{"compound": "MnNi2", "space_group": "I41/amd", "system": "(001) surface", "method": "r²SCAN", "surface energy [J/m2]": 2.11}
{"compound": "TiZn2Al", "space_group": "P4/mmm", "method": "r²SCAN", "magnetization M [μ_B/atom]": 0.00}
{"compound": "Nb2PdBe3(10-10)", "space_group": "P63/mmc", "method": "RPBE", "H adsorption energy (RPBE) [eV]": -0.68, "S adsorption energy (RPBE) [eV]": -2.34, "hydrogen adsorption energy minus sulfur adsorption energy calculated with the RPBE functional [eV]": 1.66}
{"compound": "Ba3Nb4O12", "space_group": "Im-3m", "method": "HSE06", "theoretical band gap [eV]": 0.00}